Simulation summary

With r2SCAN meta-GGA, we obtain for the (11-20) surface of CuGePSe [R3m] (9.6 Å film) a surface formation energy of 0.58 J/m2.
Calculations on the (100) surface of Cs2MoOF5 [I4mm] (9.7 Å film) with HSE06 hybrid DFT yield a surface formation energy of 0.11 J/m2.
Calculations on a (1 1 0)-oriented AlInPd2 surface [P4/mmm] (8.6 Å thick film) with r2SCAN meta-GGA yield a surface formation energy of 1.10 J/m2.
With r2SCAN meta-GGA, we obtain for the (001) surface of Sr2Sn [Pnma] (5.0 Å film) a surface formation energy of 0.47 J/m2.
Calculations on a (0001)-oriented S2Sc3 surface [R-3c] (5.8 Å thick film) with DFT (PBEsol) yield a surface formation energy of 1.33 J/m2.
Calculations on a (3 1 1)-oriented Mg2Si surface [Fm-3m] (17.2 Å thick film) with r2SCAN meta-GGA yield a surface formation energy of 1.31 J/m2.
Calculations on a (1 1 0)-oriented AgCa2In surface [Fm-3m] (7.9 Å thick film) with r2SCAN meta-GGA yield a surface formation energy of 0.70 J/m2.
Calculations on a (1 0 0)-oriented AtBaH surface [P4/nmm] (7.1 Å thick film) with DFT (PBEsol) yield a surface formation energy of 0.38 J/m2.
With SevenNet-0 (machine-learned potential), we obtain for a (0 0 1)-oriented InLiO6Si2 surface [C2/c] (5.1 Å thick film) a surface formation energy of 1.14 J/m2.
With MACE-MPA-0 (machine-learned potential), we obtain for a (0 1 0)-oriented InTi5 surface [Amm2] (4.4 Å thick film) a surface formation energy of 1.56 J/m2.
Calculations on a (1 1 0)-oriented N4Nb2TaTi surface [P4mm] (8.6 Å thick film) with PET-OMat-S (machine-learned potential) yield a surface formation energy of 1.04 J/m2.
With DFT (PBEsol), we obtain for a (11-20)-oriented CaGaRhSr surface [R3m] (4.3 Å thick film) a surface formation energy of 0.69 J/m2.